compound  system  method  remark  result
aqueous conversion of [VO(C2O4)(OH)(H2O)2] (distorted octahedral, singlet, ligand bound by 2 carboxyl O) to [VO2(C2HO4)(H2O)2] (octahedral, singlet, ligand bound by 2 carboxyl O, protonated at carboxyl O)  balanced by liquid water; ligand, in any protonation state: oxalate  ωB97M-V/SMD//B3LYP-D4 with no outer waters  not checked against measurements  ΔG°(25 °C) 9.1 kJ/mol
the gas-phase dissociation InH → In + H  -  ωB97M-V//ωB97X-D3(BJ)  not checked against measurements  bond strength (BDE, 0 K) 2.48 eV
polar orthorhombic (Pca21) Hf0.5Zr0.5O2 with Ti on 25% of the cation sites  stress-free, one quasi-random Hf12Zr12Ti8O64 cell, uniform polarization reversal with oxygen crossing the cation planes, through Pbcm  r2SCAN+rVV10  not checked against measurements  energy barrier to polarisation reversal, ΔE_b 104.4 meV per formula unit; energy of the switched state referenced to the as-built state, dopants staying on the same sites -1.5 meV per formula unit; c-axis spontaneous polarization, half the polarization change on switching 72.3 μC cm⁻²
the gas-phase reaction VBr4 + H2O → VBr3(OH) + HBr  -  transition-state theory on ωB97M(2)//PBE0-D3(BJ)  not checked against measurements; the barrier from the reactants' complex may be much higher  log10(k_obs/s⁻¹) under pseudo-first-order conditions, 100 Pa co-reactant, 200 °C -3.6; log10(k_obs/s⁻¹) under pseudo-first-order conditions, 100 Pa co-reactant, 300 °C -2.4; log10(k_obs/s⁻¹) under pseudo-first-order conditions, 100 Pa co-reactant, 400 °C -1.6
amorphous indium gallium oxide with an atomic In:Ga ratio of 1:1  O atom (bonded to 3 In and 1 Ga at 1.90 to 2.29 Å), quenched sample no. 1, free of defects  LAK on r2SCAN geometries  such values missed their lab check; a learned potential made the glass; the sign means little, as η is near 1  ¹⁷O C_Q -0.53 MHz
bare (0001) face of ruthenium  reaction HfCp(NMe2)3 → Hf(C5H5)(NMe2)2* + NMe2* (HfCp(NMe2)3 = (cyclopentadienyl)tris(dimethylamido)hafnium) at a full inhibitor layer of isopropanol (bound by iPrOH → C3H7O* + ½ H2; 3.8 per nm²), 1.57 nm² supercell, gas pressure 10 Pa  transition-state theory on r2SCAN+rVV10  not checked against measurements; from a constrained structure, not a true saddle; the inhibitors move aside, over an unknown barrier; with estimated vibrations  log10 of the pre-exponential factor for the reaction from the adsorbed state in s⁻¹ at 250 °C 8.4; log10 of the rate constant from the adsorbed state in s⁻¹ at 250 °C -13.9
formation of [Hf(C5H7O2)(OH)3(H2O)] from [Hf(OH)4(H2O)2] and C5H8O2 in aqueous solution with release of 2 H2O  ligand, in any protonation state: acetylacetonate  r2SCAN-D4/SMD//B3LYP-D4 with 12 explicit outer waters  not checked against measurements, and ωB97M-V/SMD's mean absolute error on binding constants is 1.8 log units  decimal logarithm of the equilibrium constant K at 25 °C 10.1
gas-phase reaction Co(MeCp)2 → Co(MeCp) + MeCp  -  r2SCAN-D4//PBE0-D3(BJ)  not checked against measurements; a ground state's spin is unsure  bond dissociation enthalpy (BDE) at 298 K 388.9 kJ/mol
SiCl2I2 adsorbed on Si-terminated Mo3Si(110)  -  r2SCAN+rVV10//rev-vdW-DF2  the same calculation in rev-vdW-DF2 missed its lab check on binding energies  harmonic-oscillator adsorption free energy at 10 Pa, 200 °C -0.69 eV; harmonic-oscillator adsorption free energy at 10 Pa, 300 °C -0.41 eV; harmonic-oscillator adsorption free energy at 10 Pa, 400 °C -0.15 eV
zinc-blende GeSi  Cu substituting for Si, atomically ordered alloy, global-minimum geometry for each charge state q  HSE06  the spin is unsure; not checked against measurements  (-1/-2) charge transition level above the VBM at -1.5% hydrostatic volume change 0.727 eV; (-1/-2) charge transition level above the VBM at +1.5% hydrostatic volume change 0.701 eV; (-1/-2) transition level above the valence band maximum under -2% biaxial (001) in-plane strain, for the lowest-energy orientation 0.713 eV; (-1/-2) transition level above the valence band maximum under +2% biaxial (001) in-plane strain, for the lowest-energy orientation 0.638 eV; Fermi level above E_V at which the stable charge state changes between -1 and -2, for the lowest-energy defect orientation at +1% strain under uniaxial stress along [110] 0.697 eV
gas-phase dissociation GaBr3(thf)⁻ (in loosely held pieces) → GaBr2(thf)⁻ (as loosely held pieces) + Br  thf: tetrahydrofuran  ωB97M-V//ωB97X-D3(BJ)  not checked against measurements  ΔE_diss(0 K) 2.22 eV
CoSi2(111) (bare, Si-Co-Si termination)  C atom (in C4F5; bonded to 2 F and C, and to Si of the surface; one of 2 alike) of reacted hexafluorobutadiene (split into C4F5 (on Co and Si) and F (on Si)), areal coverage of 0.91 per square nanometer  PBEsol ΔSCF on r2SCAN+rVV10 geometries  its lab check passed, but had no case like this; other products may be lower  C 1s binding energy (referenced to the Fermi level, calibrated to one measured line) 287.38 eV
reaction AlCpCl* → AlCl* + (Cp)* on Al-terminated RuAl(100)  -  harmonic transition-state theory on RPBE//rev-vdW-DF2  no saddle, and the path may rise further  log10 of the forward rate constant in s⁻¹ at 200 °C 6.9; log10 of the forward rate constant in s⁻¹ at 300 °C 7.7; log10 of the forward rate constant in s⁻¹ at 400 °C 8.3; log₁₀(k_−1/s⁻¹), reverse step, per site with θ = 1 for each reacting adsorbate, T = 300 °C 7.3
Ni–Sr pair (neutral atoms, isolated)  most stable electronic state found, E = 0 for the dissociated atoms  scalar-relativistic Hartree-Fock  not checked against measurements  energy relative to the separated atoms at R = 2 Å 4.716 eV
a free-standing (112) film of 8 cation layers cut from tetragonal (P42/nmc) Hf0.5Zr0.5O2  indexed on a 3.6 × 3.6 × 5.2 Å cell, Hf and Zr in alternate planes, with 1 × (O added as a peroxide) on each face per 37 Å² cell  r2SCAN+rVV10  not checked against measurements  surface energy (mean of both faces, relative to the crystal and free O2 at 0 K) 1.70 J/m^2; relative energy (references: bulk monoclinic P21/c and free O2, 0 K) 581.6 meV per cation; E(parent bulk) − E(monoclinic P21/c bulk) 94.9 meV per cation; absolute value of the vacuum-level discontinuity across the film 0.00 eV
amorphous SiO2 with 4.1 OH per nm²  MoO2Cl2 adsorbed on a full inhibitor layer of ethanol (bound by EtOH + OH* → C2H5O* + H2O; 3.4 per nm²), less one molecule per cell,, 1.45 nm² cell, gas at 10 Pa  transition-state theory on HSE06-D3(BJ)//r2SCAN+rVV10  not checked against measurements; one patch of a glass that a learned potential made; the slab has a lower form; with estimated vibrations  log10 of the fractional coverage of physisorbed or chemisorbed intact molecules in equilibrium with the gas at 400 °C, not counting reactions -7.8